formula	symmetry	system	method	lowest optical phonon at the zone centre (negative if imaginary) [cm⁻¹]
NiAs-type TiAs	P63/mmc	-	PET-MAD-S 1.6 (machine-learned potential)	186.8
Al₂AsB₂N₂P	P6̄m2, no. 187	[112̄0]–[0001] shear strain: +1.2%	PBE+D3(BJ)	-101.1
Ga₃N₅Y₂	Immm, no. 71	-	PET-MAD-S 1.6 (machine-learned potential)	-286.9
BScSe₃	I4̄m2, no. 119	-	PET-MAD-S 1.6 (machine-learned potential)	42.27
NiO₂	-	2D sheet	GGA-PBEsol	500.9
ordered Sn₀.₅Ge₀.₁₂₅Si₀.₃₇₅	R3m, no. 160	-	PET-OMat-S (machine-learned potential)	23.25
PbSnTe₂	P4/mmm, no. 123	-0.75% axial strain in the [100] direction	PET-MAD-S 1.6 (machine-learned potential)	-45.89
D03 Fe3Ga	Fm-3m	on the lattice of Fe3Si	GGA-PBE	236.1